First-principles data

ZrTi2V6Mn3 (Immm) / rev-vdW-DF2 (remark: doubtful: it includes the strain energy of another functional's geometry) / enthalpy of mixing ΔH_mix from the Immm end members TiV2Mn and ZrV2Mn: 3.289 meV/atom